Calculated properties

CuAg2VTe4 (P-42m)
functional: PBEsol
remark: doubtful: the cell and its end members may not have kept one structure
energy of mixing from Cu3VTe4 and Ag3VTe4 in the P-43m structure: -4.905 meV/atom